Computed values

| crystal | system | functional | remark | net number of Ru atoms deposited per unit area per cycle at 300 °C [atoms/nm²] | net number of Ru atoms deposited per unit area per cycle at 400 °C [atoms/nm²] |
|---|---|---|---|---|---|
| thermal ALD Ru on Ru(101̄1), pulse sequence Ru(Cp)2 → H₂O | doses: 10 Pa for 2 s then 100 Pa for 10 s, with 5 s purges | a mean-field microkinetic model on rev-vdW-DF2 (worse than guessing on published processes) | this model missed its lab check; the model has no sink for the precursor's carbon, so any that stays limits growth; self-limited growth | 1.0 | 2.5 |